DFT results

According to DFT-r2SCAN, an In atom (bonded to 6 O at 2.02 to 2.36 Å) in amorphous ternary oxide containing indium and gallium in a mole ratio of 3 to 1 (non-defective cell, melt-quench realization 1) (remark: such values missed their lab check, which had only other elements; a learned potential made the glass; the sign means little, as η is near 1) has a ¹¹⁵In quadrupolar coupling constant C_Q of 248 MHz and a quadrupolar asymmetry of 0.92.
According to r²SCAN with semicore states, an In atom (bonded to 6 O at 2.09 to 2.26 Å) in amorphous indium gallium zinc oxide with an atomic ratio of In:Ga:Zn = 1:1:2 (non-defective cell, melt-quench realization 2) (remark: such values missed their lab check, which had only other elements; a learned potential made the glass; the sign means little, as η is near 1) has a ¹¹⁵In quadrupolar coupling constant C_Q of 236 MHz.
According to LAK on r²SCAN geometries, an In atom (bonded to 6 O; 3.77 Å from the defect) at an O vacancy holding one H (charge -1; as H on metal; the missing O was bonded to 4 Zn; nearest metals Zn at 1.3 Å, Zn at 1.7 Å, Zn at 1.7 Å, Zn at 2.8 Å and In at 3.3 Å) in amorphous ternary oxide containing indium and zinc in a mole ratio of 1 to 3 (remark: such values missed their lab check, which had only other elements; a learned potential made the glass; it may ionize in a larger cell; metals trap two of the electrons, and in HSE06 such forms are almost never as stable as charge +1; includes a lasting rearrangement of the glass) has a ¹¹⁵In quadrupolar coupling constant C_Q of -123 MHz.
According to DFT-r2SCAN, an In atom (bonded to 5 O at 2.13 to 2.21 Å) in amorphous InGaZnO$_{4}$ cooled from the melt at 270 K/ps (non-defective cell, melt-quench realization 8) (remark: such values missed their lab check, which had only other elements; a learned potential made the glass; the sign means little, as η is near 1) has a ¹¹⁵In quadrupolar coupling constant C_Q of 238 MHz and a quadrupolar asymmetry of 0.90.
According to LAK on r²SCAN geometries, an In atom (bonded to 5 O; 3.94 Å from the defect) at interstitial H (charge -1; as H on metal; nearest metals Zn at 1.7 Å, In at 2.0 Å, In at 2.8 Å, In at 3.0 Å and Zn at 3.1 Å) in amorphous indium gallium zinc oxide with an atomic ratio of In:Ga:Zn = 5:1:6 (remark: such values missed their lab check, which had only other elements; a learned potential made the glass; usually not the lowest form at this charge) has a ¹¹⁵In quadrupolar coupling constant C_Q of -149 MHz.
At the HSE06 on r²SCAN geometries level, an In atom (bonded to 5 O at 2.09 to 2.24 Å) in amorphous ternary oxide containing indium and zinc in a mole ratio of 2 to 1 (non-defective cell, melt-quench realization 2) (remark: such values missed their lab check, which had only other elements; a learned potential made the glass; the sign means little, as η is near 1) shows a ¹¹⁵In quadrupolar coupling constant C_Q of -88 MHz.
According to HSE06 on r²SCAN geometries, an In atom (bonded to 6 O at 2.04 to 2.27 Å) in amorphous In-Ga-Zn oxide (In:Ga:Zn = 1:3:2) (defect-free, quenched sample 5) (remark: such values missed their lab check, which had only other elements; a learned potential made the glass) has a ¹¹⁵In quadrupolar coupling constant C_Q of -140 MHz.
According to DFT-r2SCAN, an In atom (bonded to 5 O; 3.25 Å from the defect) at an O vacancy (charge 0; the missing O was bonded to 3 In; nearest metals In at 1.8 Å, In at 1.9 Å, In at 2.5 Å, In at 3.2 Å and Zn at 3.5 Å) in amorphous indium gallium zinc oxide with an atomic ratio of In:Ga:Zn = 2:1:2 (remark: such values missed their lab check, which had only other elements; a learned potential made the glass) has a ¹¹⁵In quadrupolar coupling constant C_Q of 178 MHz and a quadrupolar asymmetry of 0.40.
According to LAK on r²SCAN geometries, an In atom (bonded to 5 O; 3.80 Å from the defect) at an O vacancy (charge 0; the missing O was bonded to 1 In, 1 Ga and 2 Zn; nearest metals Ga at 1.6 Å, In at 1.7 Å, Zn at 2.4 Å, Zn at 2.5 Å and Zn at 3.5 Å) in amorphous indium gallium zinc oxide with an atomic ratio of In:Ga:Zn = 4:1:1 (remark: such values missed their lab check, which had only other elements; a learned potential made the glass) has a ¹¹⁵In quadrupolar coupling constant C_Q of 61 MHz.
According to HSE06 on r²SCAN geometries, an In atom (bonded to 6 O; 3.27 Å from the defect) at interstitial H (charge -1; as a hydroxyl; nearest metals Zn at 2.5 Å, In at 2.7 Å, In at 2.7 Å, In at 2.9 Å and Ga at 3.1 Å) in amorphous indium gallium zinc oxide with an atomic ratio of In:Ga:Zn = 4:2:3 (remark: such values missed their lab check, which had only other elements; a learned potential made the glass; it may ionize in a larger cell; metals trap two of the electrons, and in HSE06 such forms are almost never as stable as charge +1) has a ¹¹⁵In quadrupolar coupling constant C_Q of -227 MHz.
According to r²SCAN with semicore states, an In atom (bonded to 6 O at 2.07 to 2.33 Å) in amorphous indium gallium zinc oxide with an atomic ratio of In:Ga:Zn = 2:1:1 (non-defective cell, melt-quench realization 2) (remark: such values missed their lab check, which had only other elements; a learned potential made the glass) has a ¹¹⁵In quadrupolar coupling constant C_Q of 211 MHz.
At the HSE06 on r²SCAN geometries level, an In atom (bonded to 5 O and 1 H; to 6 O without the defect; 1.94 Å from the defect) at interstitial H (charge -1; as H on metal; nearest metals In at 1.9 Å, In at 1.9 Å, In at 3.1 Å, Zn at 3.1 Å and Zn at 3.2 Å) in amorphous ternary oxide containing indium and zinc in a mole ratio of 1 to 2 (remark: such values missed their lab check, which had only other elements; a learned potential made the glass; usually not the lowest form at this charge) shows a ¹¹⁵In quadrupolar coupling constant C_Q of -314 MHz.
At the r²SCAN with semicore states level, an In atom (bonded to 5 O at 2.04 to 2.21 Å) in amorphous indium gallium zinc oxide with an atomic ratio of In:Ga:Zn = 3:1:2 (non-defective cell, melt-quench realization 4) (remark: such values missed their lab check, which had only other elements; a learned potential made the glass) shows a ¹¹⁵In quadrupolar coupling constant C_Q of -209 MHz.
According to DFT-r2SCAN, an In atom (bonded to 5 O; 3.49 Å from the defect) at an O vacancy holding one H (charge +1; as H on metal; the missing O was bonded to 3 In and 1 Zn; nearest metals In at 2.0 Å, In at 2.3 Å, In at 2.5 Å, Zn at 2.6 Å and Zn at 2.6 Å) in amorphous In-Zn oxide (In:Zn = 1:1) (remark: such values missed their lab check, which had only other elements; a learned potential made the glass) has a ¹¹⁵In quadrupolar coupling constant C_Q of -162 MHz and a quadrupolar asymmetry of 0.77.
According to HSE06 on r²SCAN geometries, an In atom (bonded to 6 O at 2.07 to 2.53 Å) in amorphous indium gallium zinc oxide with an atomic ratio of In:Ga:Zn = 2:2:1 (non-defective cell, melt-quench realization 5) (remark: such values missed their lab check, which had only other elements; a learned potential made the glass) has a ¹¹⁵In quadrupolar coupling constant C_Q of -118 MHz.
According to DFT-r2SCAN, an In atom (bonded to 6 O at 2.06 to 2.61 Å) in amorphous indium gallium zinc oxide with an atomic ratio of In:Ga:Zn = 5:1:3 (non-defective cell, melt-quench realization 3) (remark: such values missed their lab check, which had only other elements; a learned potential made the glass) has a ¹¹⁵In quadrupolar coupling constant C_Q of -274 MHz and a quadrupolar asymmetry of 0.74.